Calculations on lanthanum vanadate (#88) with WC yield a formation energy from the elements of -3.0 eV per atom.
With MS2, we obtain for PdMn (P4/mmm) (remark: doubtful: the run may have ended in a false, metastable or unconverged electronic or spin state) a formation energy from the elements of -0.4 eV per atom.
With GGA-PBEsol, we obtain for Ag4ScGaB2S8 (#5) a formation energy from the elements of -0.6 eV per atom.
Calculations on the hafnium platinum phosphide HfPt2P2 (#164) with GGA-PBEsol yield a formation energy from the elements of -0.8 eV per atom.
With rev-vdW-DF2, we obtain for the hafnium tantalum tin selenide HfTaSnSe6 (#156) a formation energy from the elements of -0.8 eV per atom.
With GGA-PBEsol, we obtain for the scandium indium gallium nitride Sc4InGaN2 (#187) a formation energy from the elements of -1.3 eV per atom.
With PET-OMat-S (machine-learned potential), we obtain for Sc2Pb3Ge (Pm) a formation energy from the elements of -0.3 eV per atom.
Calculations on InAl4Sb4As (I-4) with HSE yield a formation energy from the elements of -0.3 eV per atom.
Calculations on intermetallic MgMnRh2 (#166) with HSE yield a formation energy from the elements of -0.6 eV per atom.
With r²SCAN, we obtain for the barium lead oxide BaPb3O4 (#190) a formation energy from the elements of -1.7 eV per atom.
With OFR2, we obtain for Ge3Pb4C5 (#156) (remark: doubtful: it includes the strain energy of another functional's geometry) a formation energy from the elements of 0.9 eV per atom.
With r²SCAN, we obtain for the scandium nickel gallium oxide Sc2NiGaO6 (#146) a formation energy from the elements of -2.6 eV per atom.
Calculations on TiCo2NiSi5 (P3m1) with MS-PBEl (remark: doubtful: it includes the strain energy of another functional's geometry) yield a formation energy from the elements of -0.4 eV per atom.
With r²SCAN, we obtain for the lead mercury selenide Pb4HgSe5 (#139) a formation energy from the elements of -0.5 eV per atom.
Calculations on tantalum phosphide (#189) with r²SCAN yield a formation energy from the elements of -0.4 eV per atom.
With WC, we obtain for Cu2SiTe3 (Cm) (remark: doubtful: it includes the strain energy of another functional's geometry) a formation energy from the elements of 0.1 eV per atom.